Computed values

Task: estimate the PBEsol on HSE06 geometries result for an O vacancy with added 2 H (charge +2; 1.3 Å into the amorphous SiO2 from the interface at the Si face (0001) of 4H-SiC; nearest its centre are Si at 1.4 Å, H at 1.6 Å and O at 1.7 Å) in a stack of nitrided SiO2 on the polar faces of 4H-SiC (remark: atoms' shifts narrowly missed their lab check; one small model of the interface).
Answer: initial-state C 1s BE with the defect minus that without it, for one atom 3.1 Å from the defect center 0.88 eV, initial-state C 1s BE with the defect minus that without it, for one atom 3.2 Å from the defect center 0.77 eV, initial-state N 1s BE with the defect minus that without it, for one atom 3.4 Å from the defect center 0.76 eV, initial-state Si 2p BE with the defect minus that without it, for one atom 3.4 Å from the defect center 0.40 eV, initial-state O 1s BE with the defect minus that without it, for one atom 3.7 Å from the defect center 0.61 eV and initial-state C 1s BE with the defect minus that without it, for one atom 4.1 Å from the defect center 2.02 eV